Computed values

According to CCSD(T)//ωB97X-D3(BJ), the gas-phase dissociative ionization e⁻ + MgEt(OH) → Mg(OH) + C2H5⁺ + 2 e⁻ (remark: not checked against measurements) has a thermochemical threshold energy at 0 K of 10.54 eV.